DFT results

According to r²SCAN ΔSCF on r²SCAN+rVV10 geometries, a C atom (bonded to 3 H and O; C-O 1.44 Å; one of 2 alike) of intact adsorbed SiPh(OMe)3 on SiO<sub>2</sub> (amorphous, dried, strained and exposed Si, free OH: 1.4/nm²) (surface concentration Γ = 0.69 nm⁻²) (remark: its lab check passed, but had no case like this; one small patch, and a learned potential made the glass; the surface is metastable, as it has a lower form; at best metastable, as a reacted form is lower) has an E<sub>B</sub>(C 1s) (adsorbate-free surface E<sub>vac</sub> = 0, calibrated to one experimental line) of 292.31 eV.